{"formula": "ordered In0.25Ga0.75As", "sg": "P-43m", "case": "substitutional Pb on the In site, substitution level 1/4", "xc": "PET-MAD-S 1.6+D3(BJ) (machine-learned potential)", "substitutional energy [eV]": 1.24}
{"formula": "In2CO", "sg": "P3m1", "xc": "PBE", "V/N [Å³/atom]": 17.1}
{"formula": "TiMoP", "sg": "Pmn21", "xc": "WC", "DOS within ~0.4 eV of EF [states/eV per atom]": 0.579}
{"formula": "ordered ZnS0.5Se0.5(11-20) slab", "sg": "R3m", "case": "t_film = 5.8 Å", "xc": "LDA", "ionization energy [eV]": 5.93}
{"formula": "Fe2CoNi", "sg": "P4/mmm", "xc": "PBEsol", "E_f [eV per atom]": 0.04}
{"formula": "wurtzite ZnSe", "sg": "P63mc", "case": "(11-20) surface, 10.1 Å film", "xc": "Stillinger-Weber (force field)", "surface energy per unit area [J/m2]": 0.95, "lab value": "ZnSe (F-43m): surface energy 0.6 J/m² ((110) face, fracture energy, fracture experiments)"}
{"formula": "PdAuSn2(10-10) slab", "sg": "P-3m1", "case": "t_film = 7.3 Å", "xc": "PET-OMAD-S (machine-learned potential)", "surface energy per unit area [J/m2]": 0.79}
{"formula": "CeIr2Si2", "sg": "Cmme", "case": "substitutional Ga on the Si site (5-fold site), substitution level 1/12", "xc": "LDA", "remark": "doubtful", "total magnetic moment per cell [μ_B]": 0.899}
{"formula": "low cristobalite (SiO2)", "case": "(001) surface plane, t_film = 5.2 Å", "xc": "LDA", "electron affinity [eV]": 4.56, "lab value": "SiO2 (amorphous): electron affinity 0.9 eV (300 K, approximate)"}
{"formula": "AgCuIn2Te4", "sg": "I-4", "case": "substitutional Ge on the In site (site 1 of 2), substitution level 1/8", "xc": "PBE", "a [angstrom]": 6.434, "unit cell dimension c [angstrom]": 12.69, "average distance from the impurity site to the 4 nearest atoms [angstrom]": 2.786, "ΔV/V (per-atom volumes) [%]": -0.508}
{"formula": "Hf4C3N", "sg": "R-3m", "case": "(11-20) surface, 6.6 Å film", "xc": "r2SCAN", "remark": "doubtful: it includes the strain energy of another functional's geometry", "surface energy per unit area [J/m2]": 3.57}
{"formula": "natrite (Na2CO3)", "case": "substitutional B on the C site, B doping level: 12.5%", "xc": "r2SCAN+D3(BJ)-ATM", "total magnetic moment per cell [μ_B]": 1, "maximum local spin moment [μ_B]": 0.245}
{"formula": "BiSbSeTe2", "sg": "P2/m", "case": "sheet, 1 layer", "xc": "HSE03", "computed direct band gap [eV]": 1.264}
{"formula": "TaWMo2Se8", "sg": "Pmm2", "case": "neutral Mo-site vacancy (site 2 of 2), 24-site supercell", "xc": "rSCAN", "DOS within ~0.4 eV of EF [states/eV per atom]": 0.577}
{"formula": "MgCu2-type ScNi2", "xc": "AM05", "DOS within ~0.4 eV of EF [states/eV per atom]": 0.789}
{"formula": "ordered In0.25Ga0.75Sb", "sg": "Amm2", "xc": "r2SCAN", "a [angstrom]": 4.413, "lattice parameter b [angstrom]": 8.835, "unit cell dimension c [angstrom]": 12.49}
{"formula": "rock-salt LaTe", "sg": "Fm-3m", "case": "Br substituting for Te, 1 in 16", "xc": "PBEsol", "DOS within ~0.4 eV of EF [states/eV per atom]": 0.680}
{"formula": "AuCu2Bi3", "sg": "P-3m1", "xc": "PBEsol", "DOS within ~0.4 eV of EF [states/eV per atom]": 0.440}
{"formula": "Zr3TiSe8", "sg": "Pmm2", "xc": "PBE+D3(BJ)", "E_f [eV per atom]": -1.14}
{"formula": "ordered Ge1.5Si1.5N4", "sg": "R-3m", "case": "neutral Ge-site vacancy (6-fold site), 28-site supercell", "xc": "PBEsol", "remark": "doubtful", "total magnetic moment per cell [μ_B]": 4}
{"formula": "ordered Sb2S1.5Te1.5", "sg": "Cm", "case": "nanosheet, 1 monolayer", "xc": "PBE+D3(BJ)", "computed direct band gap [eV]": 1.034}
{"formula": "CoNiGeSi", "sg": "P21", "case": "(100) surface, 4.5 Å film", "xc": "LDA", "remark": "doubtful: it includes the strain energy of another functional's geometry", "surface energy per unit area [J/m2]": 1.75}
{"formula": "PbBr2", "sg": "R-3m", "case": "nanosheet, number of layers: 5", "xc": "rVV10", "mean nearest-neighbour distance [angstrom]": 3.083, "thickness between the outermost atoms [angstrom]": 28.34, "average layer spacing d_avg [angstrom]": 6.232}
{"formula": "ordered Mg0.6Zn0.4O", "sg": "R-3m", "case": "substitutional Al on the Zn site, substitution level 1/14", "xc": "PBEsol", "remark": "doubtful", "substitutional energy [eV]": -1.92}